Computed values

Calculations on the band of the bend of OH bonded to Si and Zn (one mode per cell) at the reacting site after the step Zn-O-H* + Hf(NMe2)4 → Zn-O-Hf(NMe2)3* + HNMe2 (earlier: ZnMe2 binds at O-H and loses Me as CH4, then H2O replaces the grafted group's Me with OH, releasing CH4) on alpha-cristobalite SiO2 (101) surface carrying 4.9 × 10¹⁴ single silanols/cm² (1.6 nm² cell) with r2SCAN+rVV10 (remark: such values missed their lab check in r2SCAN+rVV10; the product may have lower forms) yield a harmonic frequency of 1054 1/cm and a vibrational wavenumber in the harmonic approximation with hydrogen exchanged for deuterium of 803 1/cm.